strained cells' stresses (r2SCAN) run on GeP2 (Pnma, orthorhombic), temperature: 300, bands: hse06, carriers: holes, doping: 19 finished: longitudinal elastic modulus (AMSET input) = 45 GPa